Calculations on TaPd$_{2}$ [Immm] (-0.75% uniaxial deformation along [001]) with hybrid DFT (HSE06) yield a min. optical phonon freq. at Γ (imag. as negative) of 122.1 1/cm.
Calculations on Cd4TaNbN6 [C2] with DFT-PBEsol yield a bulk modulus B$_{0}$ of 128 GPa.
With hybrid DFT (HSE06), we obtain for Si3Ge2Sn [P3m1] (-1.6% uniaxial strain along [0001]) an average transverse strain of 0.269 %.
Calculations on ordered Sn$_{0.6}$Ge$_{0.4}$Te$_{2}$ [P$\bar{3}$m1] with SOGGA yield a DOS near E$_{F}$ (about ±0.4 eV) of 0.647 states/eV per atom.
Calculations on ScSb$_{3}$STe$_{5}$ [Pm] with rVV10 yield a harmonic average of the effective mass of holes over crystal directions of 0.186 m_e, a shear modulus (VRH average) of 18.15 GPa, a Hill-averaged Young's modulus of 45.51 GPa and a ν$_{VRH}$ of 0.254.
With PET-MAD-S 1.6 (machine-learned potential), we obtain for potassium yttrium tetrafluoride [P4/mmm] a shear modulus (VRH average) of 37.12 GPa, a Hill-averaged Young's modulus of 94.78 GPa, a C11 of 143.2 GPa, a C12 of 58.53 GPa, a C13 of 32.99 GPa and a C33 of 112.0 GPa.
With hybrid DFT (HSE06), we obtain for NiPdIn4 [P4/mmm] a bulk modulus B$_{0}$ of 89 GPa.
With DFT (r2SCAN), we obtain for In2Al2As3Sb [Cm] a min. optical phonon freq. at Γ (imag. as negative) of 46.84 1/cm.
Calculations on Ca$_{2}$BiBr [R$\bar{3}$m] (+1% uniaxial deformation along [0001]) with DFT (r2SCAN) yield an E$_{strained}$ − E$_{unstrained}$ of 0.293 meV atom⁻¹ and a stress along the uniaxial loading direction (positive for tension) of 0.287 GPa.
With DFT-PBEsol, we obtain for La$_{2}$Ni$_{3}$Ge [P$\bar{6}$m2] (-1% equibiaxial strain in (0001)) a cell volume per atom of 19.2 Å³/atom.
With DFT (r2SCAN), we obtain for SnZr2Se3Te3 [Cm] a DOS near E$_{F}$ (about ±0.2 eV) of 0.230 states/eV per atom.
Calculations on Fr$_{3}$CsPt$_{2}$H$_{4}$ [Amm2] with DFT-PBEsol yield a max. Γ phonon freq. (computed cell) of 1976 1/cm and a mixing energy relative to Fr$_{2}$PtH$_{2}$ and Cs$_{2}$PtH$_{2}$ in the I4/mmm structure of 0.451 meV atom⁻¹.
With DFT (r2SCAN), we obtain for RbMgAuSe$_{2}$ [Cmme] an ε$_{s}$ of 10.5.
Calculations on HfZrCoNi [Amm2] (+2% equibiaxial strain in (001)) with r2SCAN+rVV10 yield a DOS near E$_{F}$ (about ±0.2 eV) of 0.748 states/eV per atom, an average Fermi velocity of 3.189 10⁵ m/s, an E$_{strained}$ − E$_{unstrained}$ of 4.470 meV atom⁻¹ and a ⟨σ$_{∥}$⟩ (tension positive) of 2.158 GPa.
Calculations on Li2Hg2PSb [R3m] (-1.5% uniaxial strain along [1-100], other dimensions held) with PET-MAD-S 1.6 (machine-learned potential) (remark: without LO-TO splitting) yield a highest-frequency Γ mode without LO–TO splitting of 309 1/cm.
With hybrid DFT (HSE06), we obtain for ordered Ba$_{0.5}$Ca$_{0.5}$As [P$\bar{6}$m2] (+1% uniaxial deformation along [1$\bar{1}$00]) (remark: without LO-TO splitting) a highest-frequency Γ mode without LO–TO splitting of 229 1/cm.